Computed values

With DFT-r2SCAN, we obtain for an O atom (bonded to 4 In; 3.03 Å from the defect) at an O vacancy (charge 0; the missing O was bonded to 2 In and 1 Ga; nearest metals Ga at 1.8 Å, In at 1.8 Å, In at 2.7 Å, Ga at 2.9 Å and Zn at 3.3 Å) in amorphous InGaZnO4 of low density (5.53 g/cm³) (remark: not checked against measurements; a learned potential made the glass; with the core hole its sign may differ) an O 1s binding energy shift without final-state effects, relative to the O average in the defect-free film of -0.10 eV and an O 1s binding energy shift without final-state effects, relative to the same atom in the absence of the defect of 0.12 eV.